DFT results

- transition state for the gas-phase ligand-exchange reaction RhHCl2 + SiH4 → RhH2Cl + SiH3Cl, singlet path: ωB97X-D3(BJ) length of the Rh-Cl bond being cleaved 2.31 Å, Mayer bond order for the Rh-Cl bond being cleaved 0.67, length of the Si-H bond being cleaved 2.24 Å, Mayer bond order for the Si-H bond being cleaved 0.11, forming Rh–H bond length 1.49 Å, MBO(Rh···H) for the bond being formed 0.81
- Rh(CH3O)Cl2 + CH3OH → Rh(CH3O)2Cl + HCl (gas-phase protonolysis): ωB97X-D3(BJ) length of the first reactant's rhodium–chlorine bond undergoing reaction 2.18 Å, Mayer bond order in reactant 1 of the Rh–Cl bond involved in the reaction 1.01, Hirshfeld stockholder charge of the first reactant's rhodium atom 0.48 e, second reactant's reacting H–O bond length 0.96 Å, H–O Mayer bond order in the second reactant (reacting bond) 0.98
- gas-phase reaction between RhCl3 and GeH2 yielding the insertion product Rh(GeH2Cl)Cl2: ωB97X-D3(BJ) (remark: a ground state's spin is unsure) length of the first reactant's rhodium–chlorine bond undergoing reaction 2.16 Å, Mayer bond order in reactant 1 of the Rh–Cl bond involved in the reaction 1.09, Hirshfeld stockholder charge of the first reactant's rhodium atom 0.47 e